DFT results

Within WC, ZrGe2N4 [#122] (remark: doubtful: it includes the strain energy of another functional's geometry) is found to have an energy relative to the composition-weighted average of Zr3N4 and Ge3N4 in their I-43d forms of 91.09 meV/atom.